Simulation summary

Compound & System & Method & Distance from H to Ga (the nearest Ga among the neighbors of H and of its starting site) [Å] & Distance from H to Ga (the 2nd to 3rd nearest Ga among the neighbors of H and of its starting site) [Å] & Distance from H to Sb (the 2 nearest Sb among the neighbors of H and of its starting site) [Å] & Distance from H to Ga (the 4th nearest Ga among the neighbors of H and of its starting site) [Å] \\
\hline
GaSb (gallium antimonide) & H dopant on a Sb site, neutral, H relaxed off the site, like an interstitial beside a vacancy & r²SCAN & 1.57 & 2.88 & 3.47 & 3.50 \\